DFT results

Crystal	Symmetry	Case	Functional	Remark	Result
PtNi4(110) slab	I4/m	film thickness 4.0 Å	HISS	-	density of states within about 0.2 eV of the Fermi level 0.296 states/eV per atom; spin polarisation near the Fermi level -19.52 %; largest spin moment on one atom 1.012 μB
GaAl3P2As2	P3m1	(11-20) surface, 9.8 Å film	GGA-PBEsol	-	theoretical band gap 1.4 eV
FePt4Pd	-	thin film exposing the (101) face, about 11 Å thick, with cobalt in place of the outermost platinum	HSE	-	net magnetic moment 1.2 μB/atom
SrPd2InSi(100) slab	P4/nmm	film thickness 4.3 Å	HISS	doubtful	density of states within about 0.2 eV of the Fermi level 0.280 states/eV per atom
Sc2Ti2Sn2N(001) slab	I4/mmm	film thickness 22.1 Å	GGA-PBEsol	-	work function 3.6 eV
CaNbBi2O8	Cmmm	(010) surface, 10.7 Å film	r²SCAN	-	mean distance to the nearest neighbour 2.047 Å; distance between the film's outermost nuclei 9.875 Å; shortest distance between two atoms 1.835 Å
Ba2Zn2O2SeTe	P3m1	-	SevenNet-l3i5 (machine-learned potential)	-	lowest optical phonon at the zone centre (negative if imaginary) 37.96 cm⁻¹
Zn2GeSe4	I-42d	-	GGA-PBEsol	-	volume 23 Å³/atom